{"formula": "LiBaP(11-20) slab", "sg": "P6_3/mmc, No. 194", "case": "11.2 Å film", "xc": "HSEsol", "E_vac − E_VBM [eV]": 3.35}
{"formula": "Mg2AgAlSe4(100) slab", "sg": "I-42m, No. 121", "case": "8.9 Å film", "xc": "DFT-PBEsol", "E_vac − E_VBM [eV]": 5.91}
{"formula": "CaPb2Br6", "case": "neutral Br vacancy (next to 1 Ca and 2 Pb) in a sheet, 27-atom cell", "xc": "DFT-PBEsol", "remark": "doubtful", "E_vac − E_VBM [eV]": 4.73}
{"formula": "Na5InO4", "sg": "Pmmn", "case": "(010) surface, 3.8 Å film", "xc": "r2SCAN+D4", "E_vac − E_VBM [eV]": 3.62}
{"formula": "Cs2CuAuCl2Br4", "sg": "I4/mmm", "case": "(100) surface, 11.2 Å film", "xc": "DFT-HSE06", "E_vac − E_VBM [eV]": 6.42}
{"formula": "LiLa2SbO6(010) slab", "sg": "P2_1/c, No. 14", "case": "5.7 Å film", "xc": "DFT-HSE06", "E_vac − E_VBM [eV]": 6.26}
{"formula": "Ge4SSe3", "case": "Se-site Te (Te_{Se}) (site 1 of 2) in a sheet, 16.7% Te", "xc": "HSEsol", "E_vac − E_VBM [eV]": 4.47}
{"formula": "In3GaSe4", "sg": "Cm, No. 8", "case": "2D slab, 1 layer", "xc": "r2SCAN+D3(BJ)", "remark": "doubtful", "E_vac − E_VBM [eV]": 6.12}
{"formula": "K2S2O5(010) slab", "sg": "P2_1/m, No. 11", "case": "6.1 Å film", "xc": "vdW-DF2", "E_vac − E_VBM [eV]": 6.05}
{"formula": "Ba2CN2I2(010) slab", "sg": "C2/m, No. 12", "case": "7.1 Å film", "xc": "HISS", "E_vac − E_VBM [eV]": 5.97}
{"formula": "Ba2CaUO6", "sg": "P21/c", "case": "(010) surface, 6.1 Å film", "xc": "DFT-PBEsol", "E_vac − E_VBM [eV]": 4.62}
{"formula": "CdGaSbSe(11-20) slab", "sg": "R3m, No. 160", "case": "19.4 Å film", "xc": "HISS+SOC", "E_vac − E_VBM [eV]": 5.33}
{"formula": "Cs2Ni3S4(110) slab", "sg": "Fmmm, No. 69", "case": "5.0 Å film", "xc": "DFT-PBEsol", "remark": "doubtful: the cells may differ in a second way, such as a distortion that only some of them made, so their differences needn't come from the stated change", "E_vac − E_VBM [eV]": 3.00}
{"formula": "Na2ThF6", "sg": "P-31m", "case": "(11-20) surface, 5.6 Å film", "xc": "r2SCAN+D3(BJ)-ATM+SOC", "E_vac − E_VBM [eV]": 8.22}
{"formula": "Sr5SSe4(100) slab", "sg": "I4/mmm, No. 139", "case": "4.4 Å film", "xc": "DFT-HSE06", "E_vac − E_VBM [eV]": 5.12}
{"formula": "In3Ga2As4Sb(11-20) slab", "sg": "R3m, No. 160", "case": "8.5 Å film", "xc": "MS0", "E_vac − E_VBM [eV]": 4.98}
{"formula": "MoTe2", "sg": "P-6m2", "case": "sheet, 1 layer", "xc": "HISS", "E_vac − E_VBM [eV]": 5.29, "experiment": "MoTe2 (P63/mmc): ionisation energy = 4.9 eV ((0001) face, photoemission)"}
{"formula": "TlCdBr3", "sg": "Pnma", "case": "(001) surface, 22.8 Å film", "xc": "SG4", "E_vac − E_VBM [eV]": 6.11}
{"formula": "Hf3S3Se2Te", "sg": "R3, No. 146", "case": "2D slab, 1 layer", "xc": "DFT (LDA)", "remark": "doubtful", "E_vac − E_VBM [eV]": 5.65}
{"formula": "Cs2MnBr6", "case": "film, in (111) orientation,, about 12 Å thick (on the ordered crystal's own axes), with Tl for the outermost Cs", "xc": "DFT-HSE06", "E_vac − E_VBM [eV]": 7.34}
{"formula": "Hf2SnSe6", "case": "Sn-site Pb (Pb_{Sn}) in a sheet, 1 in 4", "xc": "r2SCAN-L", "E_vac − E_VBM [eV]": 6.00}
{"formula": "ferrous pseudobrookite (FeTi2O5)", "case": "(001) face, 20.0 Å film", "xc": "HISS", "E_vac − E_VBM [eV]": 5.79}
{"formula": "CsAsH2(010) slab", "sg": "Cm, No. 8", "case": "5.9 Å film", "xc": "DFT-PBEsol", "E_vac − E_VBM [eV]": 3.55}
{"formula": "NaBaAgSnSe4(100) slab", "sg": "I-4, No. 82", "case": "14.8 Å film", "xc": "DFT-HSE06", "E_vac − E_VBM [eV]": 6.03}
{"formula": "SnPtS2Se2", "case": "neutral Se vacancy (V_{Se}) (next to 1 Pt and 2 Sn) in a sheet, 36-atom cell", "xc": "DFT-PBEsol", "remark": "doubtful", "E_vac − E_VBM [eV]": 5.37}
{"formula": "Hf2SnS6", "case": "neutral Hf vacancy (V_{Hf}) in a sheet, 36-atom cell", "xc": "DFT-HSE06", "E_vac − E_VBM [eV]": 7.11}
{"formula": "K3InBr4(100) slab", "sg": "I4/mmm, No. 139", "case": "6.5 Å film", "xc": "DFT-r2SCAN", "E_vac − E_VBM [eV]": 4.83}
{"formula": "Sr2ZrO4(010) slab", "sg": "Pbam, No. 55", "case": "5.1 Å film", "xc": "mTASK", "E_vac − E_VBM [eV]": 3.66}
{"formula": "InAl2P2As", "case": "(100) film, about 8 Å thick (on the ordered crystal's own axes), with Sb for the outermost As", "xc": "DFT-PBEsol", "E_vac − E_VBM [eV]": 4.86}
{"formula": "Hf2Zr3Se10", "sg": "C2/m, No. 12", "case": "2D slab, 2 layers", "xc": "rVV10", "E_vac − E_VBM [eV]": 5.69}
{"formula": "Cs4HgP2", "sg": "R-3m", "case": "(11-20) surface, 9.2 Å film", "xc": "DFT-HSE06", "E_vac − E_VBM [eV]": 2.59}
{"formula": "RbICl(100) slab", "sg": "P-1, No. 2", "case": "13.7 Å film", "xc": "DFT-r2SCAN", "E_vac − E_VBM [eV]": 5.57}